First-principles data

[r2SCAN meta-GGA] Si3Zr2 (space group Pmma, no. 51): shear modulus = 101 GPa, modulus of elasticity = 244 GPa
[r2SCAN meta-GGA] Fe2Hg2Ti3 (space group I4/mmm, no. 139): shear modulus = 36 GPa, modulus of elasticity = 98 GPa
[r2SCAN meta-GGA] N2ScZr (space group I4_1/amd, no. 141): shear modulus = 179 GPa, modulus of elasticity = 429 GPa
[r2SCAN meta-GGA] TlTiSbO6 (space group P312): shear modulus = 58 GPa, modulus of elasticity = 153 GPa